Formula & Symmetry & System & Method & Remark & Result \\
\hline
rhombohedral BaTiO3 & R3m & +2.4% biaxial strain in the (0001) plane, other dimensions held & r²SCAN+rVV10 & - & strain energy 14.96 meV atom⁻¹; average in-plane normal stress (+ tensile, − compressive) 7.255 GPa \\
tetragonal ordered Sc$_{0.5}$Al$_{0.5}$N & I4$_1$/amd & -4.5% biaxial strain parallel to (110), zero out-of-plane strain & r2SCAN & - & strain energy 89.18 meV atom⁻¹; average in-plane normal stress (+ tensile, − compressive) -34.71 GPa \\
hexagonal InY$_2$RbS$_4$ & P$\bar{6}$m2 & ε$_{biax}$ = -2% in the (11$\bar{2}$0) plane & r2SCAN & - & strain energy 6.294 meV atom⁻¹; average in-plane normal stress (+ tensile, − compressive) -1.921 GPa \\
orthorhombic ordered Sn$_{0.5}$Si$_{0.5}$O$_2$ & Cmmm & ε$_{biax}$ = +3% in the (010) plane & r2SCAN & - & strain energy 38.47 meV atom⁻¹; average in-plane normal stress (+ tensile, − compressive) 19.90 GPa \\
MgSc2GeO6 & P-3m1 & +1.6% biaxial strain in the (0001) plane & SevenNet-l3i5 (machine-learned potential) & - & strain energy 4.240 meV atom⁻¹; average in-plane normal stress (+ tensile, − compressive) 3.307 GPa \\
monoclinic Mo$_3$SSe$_4$Te & Cm & ε$_{biax}$ = -3.6% in the (100) plane & LDA & - & strain energy 23.65 meV atom⁻¹; average in-plane normal stress (+ tensile, − compressive) -5.708 GPa \\
NiSn4 & I4/mmm & -2.4% biaxial strain in the (001) plane & optB88-vdW & doubtful & strain energy 13.18 meV atom⁻¹ \\
rhombohedral ordered Ba$_{0.8}$Ca$_{0.2}$Se & R$\bar{3}$m & +3.38% [0001]/[1$\bar{1}$00] shear strain & PBEsol & - & strain energy 3.995 meV atom⁻¹; τ 1.160 GPa \\
tetragonal gallium(III) telluride & I4$_1$md & ε$_{biax}$ = -0.75% in the (001) plane & PBEsol & - & strain energy 0.720 meV atom⁻¹; average in-plane normal stress (+ tensile, − compressive) -0.454 GPa \\
monoclinic GaInSe$_2$Te & Cm & -2.25% biaxial strain parallel to (001), zero out-of-plane strain & rVV10 & - & strain energy 9.678 meV atom⁻¹; average in-plane normal stress (+ tensile, − compressive) -2.432 GPa \\
CaZnGa2Al & I-4m2 & +3% biaxial strain in the (001) plane & HISS & doubtful & strain energy 15.45 meV atom⁻¹ \\
AgAlSe2 & P-4m2 & +1.5% biaxial strain in the (001) plane & r2SCAN & - & strain energy 2.200 meV atom⁻¹; average in-plane normal stress (+ tensile, − compressive) 0.965 GPa \\